Simulation summary

Task: estimate the HSE06 on r2SCAN geometries result for an O atom (bonded to 1 In, 1 Ga and 1 Zn; 2.69 Å from the defect) at interstitial H (charge -1; as a hydroxyl; nearest metals Zn at 2.4 Å, Zn at 2.5 Å, Ga at 2.5 Å, Ga at 2.5 Å and In at 2.8 Å) in glassy InGaZnO4 (remark: such values missed their lab check; a learned potential made the glass; metals trap two of the electrons, and in HSE06 such forms are almost never as stable as charge +1).
Answer: quadrupole coupling C_Q of ¹⁷O 5.64 MHz